First-principles data

formula  symmetry  functional  lattice constant a [Å]  lattice constant c [Å]  density [g/cm³]  mean distance to the nearest neighbour [Å]
Cd2ZnS2Se  I-4m2, #119  DFT (PBEsol)  4.047  17.45  5.034  2.455